First-principles data

LiPbMnO4 (Imma, orthorhombic) by r²SCAN+U shifted to the HSE06 gap → theoretical blueshift of the absorption onset from the bandgap 0.87 eV, lowest photon energy with direct absorption coefficient α_dir ≥ 10 μm⁻¹ 4.09 eV, coefficient of direct absorption for 589 nm light 0.025 per μm, theoretical maximum power conversion efficiency of a 0.5 μm thick solar cell from direct absorption 6.2 %
KLiSnSe2 (C2/m) by r²SCAN+rVV10 shifted to the HSE06 gap → theoretical blueshift of the absorption onset from the bandgap 0.39 eV, lowest photon energy with direct absorption coefficient α_dir ≥ 10 μm⁻¹ 2.80 eV, coefficient of direct absorption for 589 nm light 1.3 per μm, theoretical maximum power conversion efficiency of a 0.5 μm thick solar cell from direct absorption 16.6 %
Bi2IrS4Br (C2/m, monoclinic) by r²SCAN shifted to the HSE06 gap + spin-orbit coupling → theoretical blueshift of the absorption onset from the bandgap 0.52 eV, lowest photon energy with direct absorption coefficient α_dir ≥ 10 μm⁻¹ 2.03 eV, coefficient of direct absorption for 589 nm light 13 per μm, theoretical maximum power conversion efficiency of a 0.5 μm thick solar cell from direct absorption 16.8 %
NaBa2Cu3S5 (C2/m, monoclinic) by r²SCAN shifted to the HSE06 gap → theoretical blueshift of the absorption onset from the bandgap 0.58 eV, lowest photon energy with direct absorption coefficient α_dir ≥ 10 μm⁻¹ 3.70 eV, coefficient of direct absorption for 589 nm light 0.23 per μm, theoretical maximum power conversion efficiency of a 0.5 μm thick solar cell from direct absorption 11.2 %
Zn3GaAlSe6 (R3, rhombohedral) by r²SCAN shifted to the HSE06 gap → theoretical blueshift of the absorption onset from the bandgap 0.09 eV, lowest photon energy with direct absorption coefficient α_dir ≥ 10 μm⁻¹ 3.72 eV, coefficient of direct absorption for 589 nm light 0.00 per μm, theoretical maximum power conversion efficiency of a 0.5 μm thick solar cell from direct absorption 9.2 %
SnSeS (Pmn21, orthorhombic) by r²SCAN+rVV10 shifted to the HSE06 gap → theoretical blueshift of the absorption onset from the bandgap 0.65 eV, lowest photon energy with direct absorption coefficient α_dir ≥ 10 μm⁻¹ 2.57 eV, coefficient of direct absorption for 589 nm light 1.6 per μm, theoretical maximum power conversion efficiency of a 0.5 μm thick solar cell from direct absorption 16.5 %
Na2AuH5 (I4mm, tetragonal) by r²SCAN shifted to the HSE06 gap → theoretical blueshift of the absorption onset from the bandgap 1.05 eV, lowest photon energy with direct absorption coefficient α_dir ≥ 10 μm⁻¹ 3.10 eV, coefficient of direct absorption for 589 nm light 0.00 per μm, theoretical maximum power conversion efficiency of a 0.5 μm thick solar cell from direct absorption 4.3 %
Ag6PdF8 (P-31m, trigonal) by r²SCAN shifted to the HSE06 gap → theoretical blueshift of the absorption onset from the bandgap 0.87 eV, lowest photon energy with direct absorption coefficient α_dir ≥ 10 μm⁻¹ 3.69 eV, coefficient of direct absorption for 589 nm light 0.00 per μm, theoretical maximum power conversion efficiency of a 0.5 μm thick solar cell from direct absorption 6.0 %
GaPTeS3 (P1) by r²SCAN+rVV10 shifted to the HSE06 gap → theoretical blueshift of the absorption onset from the bandgap 0.67 eV, lowest photon energy with direct absorption coefficient α_dir ≥ 10 μm⁻¹ 3.42 eV, coefficient of direct absorption for 589 nm light 0.00 per μm, theoretical maximum power conversion efficiency of a 0.5 μm thick solar cell from direct absorption 5.7 %
Cs2Ga6Ge3Te14 (P-3m1) by r²SCAN+rVV10 shifted to the HSE06 gap → theoretical blueshift of the absorption onset from the bandgap 0.83 eV, lowest photon energy with direct absorption coefficient α_dir ≥ 10 μm⁻¹ 2.44 eV, coefficient of direct absorption for 589 nm light 3.6 per μm, theoretical maximum power conversion efficiency of a 0.5 μm thick solar cell from direct absorption 13.5 %
BaAg2SiTe2S2 (C2, monoclinic) by r²SCAN+rVV10 shifted to the HSE06 gap → theoretical blueshift of the absorption onset from the bandgap 0.87 eV, lowest photon energy with direct absorption coefficient α_dir ≥ 10 μm⁻¹ 2.96 eV, coefficient of direct absorption for 589 nm light 0.27 per μm, theoretical maximum power conversion efficiency of a 0.5 μm thick solar cell from direct absorption 11.2 %
KH2S4 (P1) by r²SCAN+rVV10 shifted to the HSE06 gap → theoretical blueshift of the absorption onset from the bandgap 0.10 eV, lowest photon energy with direct absorption coefficient α_dir ≥ 10 μm⁻¹ 2.85 eV, coefficient of direct absorption for 589 nm light 0.00 per μm, theoretical maximum power conversion efficiency of a 0.5 μm thick solar cell from direct absorption 7.7 %